Calculated properties

ZrV2O4 (space group P3121) by DFT (r2SCAN) => shear modulus 83 GPa, Young's modulus 216 GPa
Sc3Ag2Zn2 (space group Immm, No. 71), (105) surface plane by DFT (r2SCAN) => work function 3.8 eV
Li4UO5 (space group I4/m, No. 87) by DFT (r2SCAN) => formation energy -2.7 eV/atom; vs lab value: formation enthalpy = -2639.4 kJ/mol (298.15 K, solution calorimetry)
MnNi2Ga4 (space group R-3m, No. 166) by DFT (r2SCAN) => shear modulus 57 GPa, Young's modulus 149 GPa
CuGa2O2(PO4) (space group C2/m) by hybrid DFT (HSE06) => calculated least direct gap 3.16 eV, calculated band gap with spin-orbit coupling 3.15 eV, density 2.86 g/cm³, energy above competing phases 30 meV/atom
NaMgAl3TiSi2O12 (space group C2, No. 5) by DFT (r2SCAN) => calculated band gap 4.0 eV
Li6Sr2PbO6 (space group R-3) by DFT (r2SCAN) => shear modulus 52 GPa, Young's modulus 130 GPa
KW2N3 (space group P-6m2, No. 187) by a learned potential, on slabs that it relaxed and DFT didn't => share of the equilibrium shape on its main form of face, from slabs that a learned potential relaxed and DFT didn't 48 %, elongation of the equilibrium shape, from slabs that a learned potential relaxed and DFT didn't 1, sphericity of the equilibrium shape, from slabs that a learned potential relaxed and DFT didn't 0.85
Ti6Ru6OsAl (space group C2/m, No. 12), (10-1) surface plane by DFT (r2SCAN) => surface energy 3.1 J/m2
KHf12B16Bi7 (space group Pm, No. 6) by r²SCAN+rVV10 => calculated band gap 0.0 eV
NaSbSe2 (space group Fd-3m), (100) surface by r²SCAN+rVV10 => ionization energy 4.6 eV
Pb3CuRu4O14 (space group R-3m, No. 166) by DFT (r2SCAN) (remark: the magnetic order is undecided) => net magnetic moment 0.1 μB/atom
CuInTiS3 (space group Cmcm) by r²SCAN+rVV10 => density 4.78 g/cm³, energy above competing phases 90 meV/atom, cohesive energy 4.43 eV/atom
Cd3(SH)S2Cl (space group Pmn21, No. 31), (010) surface plane by r²SCAN+rVV10 => semilocal electron affinity 4.27 eV, semilocal ionisation energy 6.47 eV
CuAl2-type Ta2Ni (space group I4/mcm, No. 140) by DFT (r2SCAN) => shear modulus 98 GPa, Young's modulus 258 GPa
Mg4Zn3O7 (space group I4/mmm, No. 139) by DFT (r2SCAN) => volume 9 Å³/atom
ScHf3N5 (space group Cm, No. 8) by the RPA on the rivals' mixture (on r²SCAN's orbitals) => energy above the rivals' mixture by the RPA 46 meV per atom
η-W6Fe6C by DFT (r2SCAN) => largest atomic moment 2.59 μB, magnetisation 0.98 T, size of the spin polarisation at Fermi level 17 %, lead of parallel spins over the best other order 104 meV per magnetic atom
AuGa19Sn5O40 (space group Cm, No. 8) by r²SCANh (remark: the magnetic order is undecided) => net magnetic moment 0.0 μB/atom
Ba5Ta4O15 (space group C2/m, No. 12), ion: Cu, by: interstitial, directions: 1 by HSE06 (on a learned potential's structures, which DFT didn't relax again where its forces were small, with any size correction from that potential's own relaxations, and in HSE06's lattice) => migration barrier for interstitial Cu along the easiest path, by HSE06 4.09 eV
Cs5BaPd9Se12 (space group Cm) by DFT (r2SCAN) => calculated band gap 0.0 eV
InSn2Bi (space group Pmmn), neutral In vacancy by r²SCAN+rVV10 => change of the net moment by a vacancy 0.00 μB
TlZn3RhSe5 (space group P3m1, No. 156) by hybrid DFT (HSE06) => volume 23 Å³/atom
AgNbO3 (space group P21/c, No. 14), (001) surface plane, against: water by HSE06, as a correction to r²SCAN (remark: about 1.1 eV more on a face of like energy) => ionisation energy by HSE06 7.44 eV, electron affinity by HSE06 4.47 eV